1. cubic Laves phase LaNi2, +1% (110) biaxial strain: DFT-PBE density of states within about 0.2 eV of the Fermi level 0.602 states/eV per atom, energy relative to the unstrained cell 1.284 meV/atom, mean in-plane stress, positive in tension 1.292 GPa
2. tetragonal LaScGe (I4/mmm): DFT-PBE density of states within about 0.2 eV of the Fermi level 1.279 states/eV per atom
3. rutile CrO2 (P42/mnm): DFT (LDA) density of states within about 0.2 eV of the Fermi level 0.286 states/eV per atom, spin polarisation near the Fermi level 98.90 %, largest spin moment on one atom 1.682 μB
4. SnVS4, 2D sheet: r2SCAN+rVV10 density of states within about 0.2 eV of the Fermi level 0.310 states/eV per atom, spin polarisation near the Fermi level 84.60 %, largest spin moment on one atom 1.115 μB
5. hcp Ag, +0.75% (0001) biaxial strain: SCC-DFTB (tight binding) density of states within about 0.2 eV of the Fermi level 0.354 states/eV per atom, mean Fermi velocity 11.15 10⁵ m/s, energy relative to the unstrained cell 0.856 meV/atom, mean in-plane stress, positive in tension 0.971 GPa
6. hexagonal TiNbN2 (P-6m2), uniaxially strained by +3% along [0001]: DFT (r2SCAN) density of states within about 0.2 eV of the Fermi level 0.429 states/eV per atom, mean Fermi velocity 3.615 10⁵ m/s
7. hexagonal TaSTe (P-6m2): PBE+D3(BJ) density of states within about 0.2 eV of the Fermi level 1.107 states/eV per atom, elastic constant C11 47.84 GPa, elastic constant C12 64.93 GPa, elastic constant C13 23.73 GPa, elastic constant C33 72.09 GPa, elastic constant C44 16.18 GPa
8. rhombohedral Zr5Al2C3 (R-3m), -3% (0001) biaxial strain: vdW-DF-cx density of states within about 0.2 eV of the Fermi level 0.338 states/eV per atom
9. MnVN2Br2 (P-6m2), +1.5% biaxial strain in the (0001) plane, other dimensions held: DFT (LDA) density of states within about 0.2 eV of the Fermi level 0.501 states/eV per atom, spin polarisation near the Fermi level 23.02 %, largest spin moment on one atom 4.146 μB
10. tetragonal TeMoO6 (P4/mmm): DFT-PBE (remark: doubtful) density of states within about 0.2 eV of the Fermi level 0.052 states/eV per atom
11. rhombohedral SiC (R3m): rev-vdW-DF2 density of states within about 0.2 eV of the Fermi level 0.209 states/eV per atom
12. rhombohedral ZnSnAs2 (R3m): DFT (LDA) density of states within about 0.2 eV of the Fermi level 0.061 states/eV per atom, shear modulus (Hill average) 27.88 GPa, Young's modulus (Hill average) 72.47 GPa, energy relative to the I-42d structure 36.35 meV/atom, Poisson's ratio (Hill average) 0.300, longitudinal speed of sound in a polycrystal 4.178 km/s; vs observed: ZnSnAs2 (I-42d): Young's modulus 97.7 GPa
13. hexagonal HfC (P6_3/mmc): MS2 density of states within about 0.2 eV of the Fermi level 0.217 states/eV per atom
14. orthorhombic Hf4Ta3 (Imm2), at 3 GPa: AM05 density of states within about 0.2 eV of the Fermi level 1.287 states/eV per atom
15. monoclinic PtPd2NiSi4 (Pm), uniaxially strained by +2.25% along [010]: DFT-PBE density of states within about 0.2 eV of the Fermi level 0.283 states/eV per atom, energy relative to the unstrained cell 2.107 meV/atom, uniaxial stress, positive in tension 2.378 GPa
16. monoclinic Pt3NiSi4 (Pm), +1% (001) biaxial strain: RPBE density of states within about 0.2 eV of the Fermi level 0.273 states/eV per atom